First-principles data

With r2SCAN meta-GGA, we obtain for the 119Sn Mössbauer spectrum of BaPt5Sn3 in Cmcm a mean isomer shift against CaSnO3 or SnO2 of 1.53 mm/s.